DFT results

We ran PBE+D3(BJ) on Al2NP [R3m, #160] and found that its C33 is 286.4 GPa and its C44 is 52.15 GPa. When CHfN2Ti2 [I4/mmm, #139] is calculated with GGA-PBE, the C33 is 589.3 GPa, the C44 is 172.2 GPa, the Poisson's ratio (Voigt–Reuss–Hill average) is 0.210, the longitudinal acoustic velocity (polycrystalline average) is 7.849 km/s, the transverse sound velocity vt of the polycrystalline aggregate is 4.753 km/s and the θD from the mean sound velocity is 710.5 K. We ran GGA-PBEsol on CCr2NNb2 [P4mm, #99] and found that its C33 is 523.9 GPa, its C44 is 126.0 GPa, its Poisson's ratio (Voigt–Reuss–Hill average) is 0.261, its longitudinal acoustic velocity (polycrystalline average) is 8.165 km/s, its transverse sound velocity vt of the polycrystalline aggregate is 4.646 km/s and its θD from the mean sound velocity is 689.5 K. When Cd3Hg2ZnTe6 [P3m1] is calculated with GGA-PBE, the C33 is 62.94 GPa and the C44 is 8.84 GPa. When AgLiS [I4/mmm, #139] is calculated with GGA-PBE, the C33 is 49.76 GPa, the C44 is 1.26 GPa, the highest Γ-point phonon frequency of the simulation cell is 435.1 1/cm and the Poisson's ratio (Voigt–Reuss–Hill average) is 0.407. When C4MoSi3 [P3m1, #156] is calculated with GGA-PBEsol, the C33 is 473.1 GPa, the C44 is 60.82 GPa, the Poisson's ratio (Voigt–Reuss–Hill average) is 0.313, the longitudinal acoustic velocity (polycrystalline average) is 8.955 km/s, the transverse sound velocity vt of the polycrystalline aggregate is 4.674 km/s and the θD from the mean sound velocity is 701.2 K. When Pt4Ru [I4/mmm, #139] is calculated with GGA-PBE, the C33 is 368.3 GPa and the C44 is 96.31 GPa. We ran GGA-PBEsol on GeO8SiTaY [I-4, #82] and found that its C33 is 299.8 GPa, its C44 is 58.33 GPa, its excess enthalpy over a mechanical mixture of I-4 YGe2TaO8 and I-4 YSi2TaO8 is -1.432 meV/atom, its Poisson's ratio (Voigt–Reuss–Hill average) is 0.335, its longitudinal acoustic velocity (polycrystalline average) is 6.958 km/s and its transverse sound velocity vt of the polycrystalline aggregate is 3.465 km/s.